Simulation summary

formula	space group	system	theory	WF [eV]	measured
Ti4C3N	Pm-3m	(210) surface, ending in Ti2C2 over Ti2CN	r2SCAN	3.81	-
dichromium carbide	No. 58	(010) face, terminated by Cr over C	r2SCAN	3.72	-
Ni3PtSi2	No. 99	(100) face, terminated by NiPtSi over Ni2Si	r2SCAN	4.97	-
As3Bi4S	No. 6	(001) face, terminated by Bi over AsS	r2SCAN+rVV10	3.68	-
cubic perovskite CsYbF3	Pm-3m	(110) surface, ending in half a plane of F over CsYbF	r2SCAN	2.12	-
AuInY	No. 189	(0001) face, terminated by Y3Au over Au2In3	r2SCAN	3.13	-
OZr3	No. 182	(11-21) face, terminated by O over 3 Zr	r2SCAN	3.56	-
Al7Mn3Sc3Si5	No. 194	(0001) face, terminated by 3 Al over Si	r2SCAN	4.51	-
hexagonal perovskite barium nickelate	-	(20-21) face, terminated by half a layer of Ni over O	r2SCAN+U	5.34	-
AgSb3Zr5	No. 193	(10-11) face, terminated by Ag over Zr	r2SCAN	3.66	-
Y5Rh4Ir	P4/mmm	(110) surface, ending in Y5Rh4Ir over Y5Rh4Ir	r2SCAN	3.61	-
tolovkite (IrSSb)	No. 198	(110) face, terminated by S over Ir	r2SCAN	4.54	-
BaNi2Si	No. 59	(011) face, terminated by Ba over Ni	r2SCAN	2.56	-
CaCu3Co4O12	Im-3	(100) surface, ending in 2 O over 2 O and 4 Co	r2SCAN+U	6.54	-
Ga4Pt2ScY	No. 38	(100) face, terminated by Ga over ScPt	r2SCAN	4.34	-
PRhTa	No. 62	(001) face, terminated by Rh over P	r2SCAN	4.51	-
CuNi3Y4	No. 25	(001) face, terminated by Y over Ni, Ni, Y and Y	r2SCAN	2.78	-
Cu3POSe3	Cm	(110) surface, ending in half a plane of Se over Cu	r2SCAN	5.17	-
Al8Ge3Sr14	No. 148	(10-11) face, terminated by half a layer of Sr over Sr	r2SCAN	2.70	-
A15 GaNb3	-	(100) face, terminated by half a layer of Nb over Nb2Ga	r2SCAN	3.87	-
HfN5Zr4	No. 87	(100) face, terminated by ZrN over ZrN and HfN	r2SCAN	2.30	-
Pd4Si6Y5	No. 71	(011) face, terminated by YSi over Y	r2SCAN	2.57	-
Ag3Sn	I4/mmm	(001) surface, ending in AgSn over 2 Ag	r2SCAN	4.45	-
EuSn3	No. 221	(111) face, terminated by EuSn3 over EuSn3	r2SCAN	3.69	-
TiZr	No. 38	(011) face, terminated by Ti over Ti and Zr	r2SCAN	3.51	-
diiron silicide	No. 164	(0001) face, terminated by Si over Fe	r2SCAN	4.64	-
La5Si3	I4/mcm	(001) surface, ending in 2 La over LaSi2	r2SCAN	2.94	-
CaPt2Ge2	P4/nmm	(101) surface, ending in PtGe over PtGe and PtGe	r2SCAN	4.84	-
Os	P63/mmc	(0001) surface, ending in Os over Os	r2SCAN	5.34	work function 5.59 eV (single crystal, (0001) face)
CGaTaTi	No. 186	(10-11) face, terminated by half a layer of C over Ga and Ti	r2SCAN	4.30	-
N4Ta3Ti	No. 221	(211) face, terminated by TiTaN2 over Ta2N2	r2SCAN	4.18	-
AsCu12S16Sb3	No. 38	(100) face, terminated by Cu2S2 over CuAsS2	r2SCAN	5.75	-